gas-phase bond fission of BCl$_2$ yielding BCl + Cl
functional: r²SCAN-D4//ωB97X-D3(BJ)
remark: not checked against measurements
bond dissociation energy at 0 K: 3.90 eV

6-atom Al cluster on hydroxylated α-Al$_2$O$_3$(0001), with 15.3 bridging OH per nm², not reacted with the substrate
functional: PBEsol
remark: the same calculation in r2SCAN+rVV10 missed its lab check; rests on an intact structure that is metastable against reacting with the surface; the flat form isn't level
energy of the heaped or upright form less the flat-lying form: -1.53 eV